Within rVV10, neutral Va_Ru (site 1 of 3) in tetragonal Ti4Ru5Si (No. 123) (40 atoms/cell) is found to have a mean density of states in a window of roughly ±0.4 eV centred on EF of 0.360 states/eV per atom.
Within HSE12s, triclinic Sn4Si4C3Ge5 (No. 1) is found to have a mean density of states in a window of roughly ±0.4 eV centred on EF of 0.060 states/eV per atom.
Within r²SCAN+rVV10, triclinic Mo2O2I7Cl (No. 1) is found to have a mean density of states in a window of roughly ±0.4 eV centred on EF of 0.457 states/eV per atom.
Within PBEsol, neutral Va_Ti in tetragonal TiTaC2 (No. 123) (32 atoms/cell) is found to have a mean density of states in a window of roughly ±0.4 eV centred on EF of 0.263 states/eV per atom.
Within PBEsol, hexagonal ordered Zr0.5Ti0.5Pd3 (No. 194) is found to have a mean density of states in a window of roughly ±0.4 eV centred on EF of 0.341 states/eV per atom, a shear modulus (VRH average) of 92.60 GPa, a VRH Young's modulus of 240.9 GPa, a c11 of 339.2 GPa, a c12 of 139.2 GPa and a c13 of 126.0 GPa.
Within PBEsol, Ag_Pd in tetragonal TiPt9Pd2 (No. 123) (1 out of 4) is found to have a mean density of states in a window of roughly ±0.4 eV centred on EF of 1.033 states/eV per atom.
Within MS-B86bl, Cu substituting for Co (site 3 of 3) in FeCo3B4 (Pm) (8.33% Cu) is found to have a mean density of states in a window of roughly ±0.4 eV centred on EF of 0.387 states/eV per atom, a spin polarisation near the Fermi level of -15.85 %, a total magnetic moment per cell of 3.384 μ_B and a largest local spin magnetic moment μ_spin of 1.275 μ_B.
P substituting for C (next to 3 Mo and 3 Ta) in Ta2Mo5C3N4 (P-6m2) (8.33% P) was studied in TASK, where its mean density of states in a window of roughly ±0.4 eV centred on EF equals 0.382 states/eV per atom.
Within PBEsol, Ta substituting for Al in MnAl (Pm-3m) (1 in 16) is found to have a mean density of states in a window of roughly ±0.4 eV centred on EF of 0.929 states/eV per atom, a spin polarisation near the Fermi level of -75.96 % and a largest local spin magnetic moment μ_spin of 1.946 μ_B.
Within PBEsol, Pb_Y in rhombohedral ordered YAs0.5Sb0.5 (No. 166) (1 out of 14) is found to have a mean density of states in a window of roughly ±0.4 eV centred on EF of 0.247 states/eV per atom.
Within PBEsol, W_Ti in rhombohedral Ti2V3Fe (No. 166) (1 out of 8) is found to have a mean density of states in a window of roughly ±0.4 eV centred on EF of 0.829 states/eV per atom.
Within rVV10, Mo3SnS6Se2 (P3m1) is found to have a mean density of states in a window of roughly ±0.4 eV centred on EF of 0.092 states/eV per atom.
Within BEEF-vdW, rhombohedral ordered In0.75Al0.25As (No. 166) is found to have a mean density of states in a window of roughly ±0.4 eV centred on EF of 0.479 states/eV per atom.
Neutral Ru_P in tetragonal YbRu2P2 (No. 139) (25 atoms/cell) was studied in optB88-vdW, where its mean density of states in a window of roughly ±0.4 eV centred on EF equals 0.563 states/eV per atom.
Within AM05, Na_Si in AlB2-type yttrium disilicide (x_Na = 6.25%) (remark: doubtful) is found to have a mean density of states in a window of roughly ±0.4 eV centred on EF of 0.484 states/eV per atom.
Neutral Va_Zn in tetragonal Pt9Zn2In (No. 123) (24 atoms/cell) was studied in r2SCAN, where its mean density of states in a window of roughly ±0.4 eV centred on EF equals 0.760 states/eV per atom.
Neutral Ag_In in trigonal Y3IrPtAgIn3 (No. 143) (27 atoms/cell) was studied in PBEsol, where its mean density of states in a window of roughly ±0.4 eV centred on EF equals 0.574 states/eV per atom.
Lu_Nb in L10 NbIr (x_Lu = 25%) was studied in r2SCAN, where its mean density of states in a window of roughly ±0.4 eV centred on EF equals 0.834 states/eV per atom.
Li substituting for Cu (site 2 of 2) in Cu3Sn (I4/mmm) (1 in 24) was studied in GAM, where its mean density of states in a window of roughly ±0.4 eV centred on EF equals 0.265 states/eV per atom.
Within HSE06, a neutral Ni-on-Mg antisite in Mg2Ni3In3 (P63/mcm) (32-atom cell) is found to have a mean density of states in a window of roughly ±0.4 eV centred on EF of 0.346 states/eV per atom.
Within OFR2, a neutral Si vacancy in TcSi (P213) (32-atom cell) is found to have a mean density of states in a window of roughly ±0.4 eV centred on EF of 0.747 states/eV per atom.
Neutral Va_Pd (site 2 of 3) in monoclinic Pd5AuAl6 (No. 10) (24 atoms/cell) was studied in r2SCAN, where its mean density of states in a window of roughly ±0.4 eV centred on EF equals 0.269 states/eV per atom.
Within r2SCAN, neutral F_i in trigonal BaIrRhO6 (No. 149) (27 atoms/cell) is found to have a mean density of states in a window of roughly ±0.4 eV centred on EF of 0.515 states/eV per atom.
Within r2SCAN, neutral Rh_Ga (8-fold site) in rhombohedral CrRh4Ga3 (No. 166) (32 atoms/cell) is found to have a mean density of states in a window of roughly ±0.4 eV centred on EF of 0.533 states/eV per atom, a spin polarisation near the Fermi level of 42.88 %, a total magnetic moment per cell of 15.83 μ_B and a largest local spin magnetic moment μ_spin of 3.121 μ_B.